Calculated properties

Q: What does PET-OMat-S (machine-learned potential) give for CoFe2Ni (space group #187)?
A: The C44 is 38.94 GPa, the polycrystalline Poisson's ratio ν (Hill average) is 0.346, the longitudinal sound velocity v_l (polycrystalline) is 4.735 km/s, the polycrystalline shear wave velocity is 2.297 km/s and the Debye temperature Θ_D from the average sound velocity is 343.4 K.

Q: What does r2SCAN+SOC give for In2Ga2SbAs3 (space group R3m) (remark: doubtful: it includes the strain energy of another functional's geometry)?
A: The formation energy is -0.31 eV atom⁻¹.

Task: estimate the HSE03 result for TiHfS4 (space group #10) (remark: doubtful: the step to a band edge, which was taken from another method's bands, may not hold here).
Answer: computed E_gap 0.66 eV

Q: What does PBE give for HgCdSe2 (space group #156) (uniaxial [1-100] strain of -1.2%) (remark: without LO-TO splitting)?
A: The highest optical phonon frequency at Γ is 169 cm^-1.